Calculated properties

| Crystal | Symmetry | Case | Method | Remark | Result |
|---|---|---|---|---|---|
| zinc-blende GaAs | F-43m | S on As's site next to Sn on Ga's site, in its lowest form at each charge | DFT-HSE06 | - | change in formation energy at a hydrostatic volume change of -1.5% (charge 0) 73 meV; change in formation energy at a hydrostatic volume change of +1.5% (charge 0) -75 meV; change in formation energy at -2% biaxial strain in the (001) plane in the most favourable orientation (charge 0) 82 meV; change in formation energy at +2% biaxial strain in the (001) plane in the most favourable orientation (charge 0) -140 meV; change in formation energy at -1% strain under uniaxial stress along [110] in the most favourable orientation (charge 0) -15 meV; change in formation energy at +1% strain under uniaxial stress along [110] in the most favourable orientation (charge 0) -73 meV |
| monoclinic HfO2 | P21/c | C on O's site next to Lu on Hf's site, in its lowest form at each charge | DFT-HSE06 | the supercell may bias an open shell's anisotropy; not checked against measurements | change in formation energy at a hydrostatic volume change of -1.5% (charge 0) 150 meV; change in formation energy at a hydrostatic volume change of +1.5% (charge 0) -138 meV; change in formation energy at -2% biaxial strain in the (001) plane (charge 0) 422 meV; change in formation energy at +2% biaxial strain in the (001) plane (charge 0) -442 meV; change in formation energy at -1% strain under uniaxial stress along [100] (charge 0) 95 meV; change in formation energy at +1% strain under uniaxial stress along [100] (charge 0) -100 meV |
| 2H-aluminum nitride | - | nearest-neighbor Be_Al–Y_Al pair, lowest-energy configuration for each charge state | DFT-HSE06 | not checked against measurements | change in formation energy at a hydrostatic volume change of -1.5% (charge 0) 134 meV; change in formation energy at a hydrostatic volume change of +1.5% (charge 0) -135 meV; change in formation energy at -2% biaxial strain in the (001) plane (charge 0) 274 meV; change in formation energy at +2% biaxial strain in the (001) plane (charge 0) -344 meV; change in formation energy at -1% strain under uniaxial stress along [100] in the most favourable orientation (charge 0) 20 meV; change in formation energy at +1% strain under uniaxial stress along [100] in the most favourable orientation (charge 0) -91 meV |
| 4H-silicon carbide | No. 186 | arsenic atom occupying a silicon lattice site next to a vanadium atom occupying a silicon lattice site, lowest-energy configuration for each charge state | DFT-HSE06 | the pair may not be bound; not checked against measurements | change in formation energy at a hydrostatic volume change of -1.5% (charge +2, Fermi level at the valence band top) 87 meV; change in formation energy at a hydrostatic volume change of +1.5% (charge +2, Fermi level at the valence band top) -84 meV; change in formation energy at -2% biaxial strain in the (001) plane (charge +2, Fermi level at the valence band top) 396 meV; change in formation energy at +2% biaxial strain in the (001) plane (charge +2, Fermi level at the valence band top) -80 meV; change in formation energy at -1% strain under uniaxial stress along [100] in the most favourable orientation (charge +2, Fermi level at the valence band top) 181 meV; change in formation energy at +1% strain under uniaxial stress along [100] in the most favourable orientation (charge +2, Fermi level at the valence band top) 18 meV |
| alpha-alumina | No. 167 | nearest-neighbor C_O–Cl_O pair, lowest-energy configuration for each charge state | DFT-HSE06 | the supercell may bias an open shell's anisotropy; not checked against measurements | change in formation energy at a hydrostatic volume change of -1.5% (charge 0) 425 meV; change in formation energy at a hydrostatic volume change of +1.5% (charge 0) -419 meV; change in formation energy at -2% biaxial strain in the (001) plane (charge 0) 894 meV; change in formation energy at +2% biaxial strain in the (001) plane (charge 0) -886 meV; change in formation energy at -1% strain under uniaxial stress along [100] in the most favourable orientation (charge 0) 143 meV; change in formation energy at +1% strain under uniaxial stress along [100] in the most favourable orientation (charge 0) -169 meV |
| wurtzite GaN | P63mc | Zn on Ga's site next to interstitial F, in its lowest form at each charge | DFT-HSE06 | not checked against measurements | change in formation energy at a hydrostatic volume change of -1.5% (charge 0) 222 meV; change in formation energy at a hydrostatic volume change of +1.5% (charge 0) -217 meV; change in formation energy at -2% biaxial strain in the (001) plane (charge 0) 521 meV; change in formation energy at +2% biaxial strain in the (001) plane (charge 0) -530 meV; change in formation energy at -1% strain under uniaxial stress along [100] in the most favourable orientation (charge 0) 33 meV; change in formation energy at +1% strain under uniaxial stress along [100] in the most favourable orientation (charge 0) -140 meV |
| alpha-quartz silica | No. 154 | nearest-neighbor Ga_Si–Mg_Si pair, lowest-energy configuration for each charge state | DFT-HSE06 | the pair may not be bound; the supercell may bias an open shell's anisotropy; not checked against measurements | change in formation energy at a hydrostatic volume change of -1.5% (charge -2, Fermi level at the valence band top) 76 meV; change in formation energy at a hydrostatic volume change of +1.5% (charge -2, Fermi level at the valence band top) -77 meV; change in formation energy at -2% biaxial strain in the (001) plane (charge -2, Fermi level at the valence band top) 230 meV; change in formation energy at +2% biaxial strain in the (001) plane (charge -2, Fermi level at the valence band top) -265 meV; change in formation energy at -1% strain under uniaxial stress along [100] in the most favourable orientation (charge -2, Fermi level at the valence band top) 24 meV; change in formation energy at +1% strain under uniaxial stress along [100] in the most favourable orientation (charge -2, Fermi level at the valence band top) -108 meV |
| cubic diamond (carbon) | - | nearest-neighbor B_C–Be_C pair, lowest-energy configuration for each charge state | DFT-HSE06 | the pair may not be bound | change in formation energy at a hydrostatic volume change of -1.5% (charge -2, Fermi level at the valence band top) 259 meV; change in formation energy at a hydrostatic volume change of +1.5% (charge -2, Fermi level at the valence band top) -259 meV; change in formation energy at -2% biaxial strain in the (001) plane in the most favourable orientation (charge -2, Fermi level at the valence band top) 289 meV; change in formation energy at +2% biaxial strain in the (001) plane in the most favourable orientation (charge -2, Fermi level at the valence band top) -1138 meV; change in formation energy at -1% strain under uniaxial stress along [110] in the most favourable orientation (charge -2, Fermi level at the valence band top) 5 meV; change in formation energy at +1% strain under uniaxial stress along [110] in the most favourable orientation (charge -2, Fermi level at the valence band top) -311 meV |